First-principles data

cubic Ba1 Ca1 Fe1 O6 Sr1 (#216)
functional: r2SCAN+U
remark: has imaginary modes
minimum phonon frequency (negative if imaginary): -23 cm^-1

hexagonal Rh3 Si2 Y1 (#191)
functional: DFT (r2SCAN)
remark: has imaginary modes
minimum phonon frequency (negative if imaginary): -129 cm^-1
upper limit of the phonon spectrum: 489 cm^-1

WO3 (Im-3)
functional: DFT (r2SCAN)
remark: has imaginary modes
minimum phonon frequency (negative if imaginary): -284 cm^-1
upper limit of the phonon spectrum: 1064 cm^-1

In3GaO6 (Cmc21)
functional: DFT (r2SCAN)
remark: has imaginary modes
minimum phonon frequency (negative if imaginary): -72 cm^-1
upper limit of the phonon spectrum: 709 cm^-1
highest longitudinal-optic mode frequency at the Brillouin zone centre: 709 cm^-1

cubic Ba1 In1 O3 (#221)
functional: DFT (r2SCAN)
remark: has imaginary modes
minimum phonon frequency (negative if imaginary): -28 cm^-1

rhombohedral antimony(III) sulfide (Sb2S3) (#166)
functional: r2SCAN+rVV10
remark: has imaginary modes
minimum phonon frequency (negative if imaginary): -56 cm^-1
upper limit of the phonon spectrum: 291 cm^-1

orthorhombic Ca2 Se4 Sr1 Zn1 (#63)
functional: r2SCAN+rVV10
remark: has imaginary modes
minimum phonon frequency (negative if imaginary): -41 cm^-1
upper limit of the phonon spectrum: 267 cm^-1
highest longitudinal-optic mode frequency at the Brillouin zone centre: 267 cm^-1

tetragonal Ba1 F5 La1 (#123)
functional: DFT (r2SCAN)
remark: has imaginary modes
minimum phonon frequency (negative if imaginary): -73 cm^-1
upper limit of the phonon spectrum: 445 cm^-1
highest longitudinal-optic mode frequency at the Brillouin zone centre: 425 cm^-1

trigonal Fe2 O9 Sr3 Te1 (#164)
functional: r2SCAN+U
remark: has imaginary modes
minimum phonon frequency (negative if imaginary): -112 cm^-1
upper limit of the phonon spectrum: 786 cm^-1

tetragonal Bi2 O4 Zn1 (#135)
functional: DFT (r2SCAN)
remark: has imaginary modes
minimum phonon frequency (negative if imaginary): -48 cm^-1
upper limit of the phonon spectrum: 698 cm^-1

tetragonal F2 In2 O5 Sr3 (#139)
functional: DFT (r2SCAN)
remark: has imaginary modes
minimum phonon frequency (negative if imaginary): -142 cm^-1
upper limit of the phonon spectrum: 745 cm^-1
highest longitudinal-optic mode frequency at the Brillouin zone centre: 732 cm^-1

tetragonal Cr4 F12 W1 (#139)
functional: r2SCAN+U
remark: has imaginary modes
minimum phonon frequency (negative if imaginary): -218 cm^-1
upper limit of the phonon spectrum: 650 cm^-1
highest longitudinal-optic mode frequency at the Brillouin zone centre: 650 cm^-1

tetragonal O6 Sr2 Ti1 Zr1 (#87)
functional: DFT (r2SCAN)
remark: has imaginary modes
minimum phonon frequency (negative if imaginary): -31 cm^-1
upper limit of the phonon spectrum: 820 cm^-1

monoclinic Al1 Cu1 O8 S2 (#12)
functional: DFT (r2SCAN)
remark: has imaginary modes
minimum phonon frequency (negative if imaginary): -63 cm^-1
upper limit of the phonon spectrum: 1280 cm^-1
highest longitudinal-optic mode frequency at the Brillouin zone centre: 1280 cm^-1

hexagonal Au1 S2 Y1 (#194)
functional: r2SCAN+rVV10
remark: has imaginary modes
minimum phonon frequency (negative if imaginary): -12 cm^-1
upper limit of the phonon spectrum: 409 cm^-1

rhombohedral F6 Sr1 W1 (#148)
functional: r2SCAN+U
remark: has imaginary modes
minimum phonon frequency (negative if imaginary): -99 cm^-1
upper limit of the phonon spectrum: 625 cm^-1

Hf3TiO8 (I-42m)
functional: DFT (r2SCAN)
remark: has imaginary modes
minimum phonon frequency (negative if imaginary): -23 cm^-1
upper limit of the phonon spectrum: 798 cm^-1
highest longitudinal-optic mode frequency at the Brillouin zone centre: 792 cm^-1

(H3O)2C2O2N8 (C2/m)
functional: r2SCAN+rVV10
remark: has imaginary modes
minimum phonon frequency (negative if imaginary): -117 cm^-1
upper limit of the phonon spectrum: 3073 cm^-1
highest longitudinal-optic mode frequency at the Brillouin zone centre: 3073 cm^-1

rhombohedral lead zirconate titanate 50/50 (Pb2ZrTiO6) (#160)
functional: DFT (r2SCAN)
remark: has imaginary modes
minimum phonon frequency (negative if imaginary): -19 cm^-1
upper limit of the phonon spectrum: 802 cm^-1

orthorhombic N1 O2 Si1 Y1 (#63)
functional: DFT (r2SCAN)
remark: has imaginary modes
minimum phonon frequency (negative if imaginary): -22 cm^-1
upper limit of the phonon spectrum: 1103 cm^-1
highest longitudinal-optic mode frequency at the Brillouin zone centre: 1103 cm^-1

ZrSe3 (Cmcm)
functional: r2SCAN+rVV10
remark: has imaginary modes
minimum phonon frequency (negative if imaginary): -14 cm^-1
upper limit of the phonon spectrum: 315 cm^-1
highest longitudinal-optic mode frequency at the Brillouin zone centre: 303 cm^-1

orthorhombic Ba1 La1 Mn1 Se4 (#63)
functional: r2SCAN+rVV10
remark: has imaginary modes
minimum phonon frequency (negative if imaginary): -65 cm^-1

monoclinic Ag1 B1 S2 (#15)
functional: r2SCAN+rVV10
remark: has imaginary modes
minimum phonon frequency (negative if imaginary): -13 cm^-1
upper limit of the phonon spectrum: 797 cm^-1

BaSb2Xe5F22 (Fmmm)
functional: DFT (r2SCAN)
remark: has imaginary modes
minimum phonon frequency (negative if imaginary): -18 cm^-1
upper limit of the phonon spectrum: 674 cm^-1
highest longitudinal-optic mode frequency at the Brillouin zone centre: 674 cm^-1